SnC (tin monocarbide) in No. 186 was studied in PBE, where its theoretical smallest direct gap equals 0.707 eV. Within HSE06@PBE, Al2GaInSe6 in No. 146 (-1% uniaxial strain along [11-20]) (remark: doubtful: the step to a band edge, which was taken from another method's bands, may not hold here) is found to have a theoretical band gap of 0.98 eV. Within PBEsol, Al3Zr4C6 in No. 194 is found to have a volume of 12.1 Å³ per atom. Pd2CoTi3Ge3 in No. 38 was studied in r2SCAN (remark: doubtful: it includes the strain energy of another functional's geometry), where its formation energy equals -0.65 eV per atom. Within r2SCAN, MnFePt6 in P4/mmm is found to have a lattice constant a of 3.896 Å, a lattice constant c of 7.830 Å, a density of 17.90 g/cm³, a mean distance to the nearest neighbour of 2.744 Å, a shortest distance from Pt to its first shell of neighbours of 2.740 Å and a longest distance from Pt to its first shell of neighbours of 2.783 Å. Li2CoSnS4 in Fmm2 was studied in PBEsol (remark: doubtful: the gap is so narrow that the bands may be inverted), where its mean electron effective mass equals 1.28 electron masses. Within PBEsol, HfZrSr2O6 in No. 87 is found to have a volume of 13.6 Å³ per atom. Cs3LiBrICl2 in No. 123 was studied in PBEsol, where its formation energy equals -1.69 eV per atom.